{"compound": "HfSiO₄", "space_group": "I4₁/amd", "system": "Ba at the Si position (BaSi)", "method": "HSE06", "Ba–O nearest-neighbour bond length for charge +3 [Å]": 2.34, "off-center displacement of Ba (charge state +3) [Å]": 0.92, "Ba–O nearest-neighbour bond length for charge +1 [Å]": 2.29, "off-center displacement of Ba (charge state +1) [Å]": 0.81, "Ba–O nearest-neighbour bond length for charge 0 [Å]": 2.26, "off-center displacement of Ba (charge state 0) [Å]": 0.86}